Simulation summary

We ran HSE06 on the neutral selenium vacancy (V_Se) (site 2 of 3) in Pb4Se3Te in C2/m, #12 (32-atom supercell, referenced to the pure elements) and found that its ΔE_f is 2.42 eV.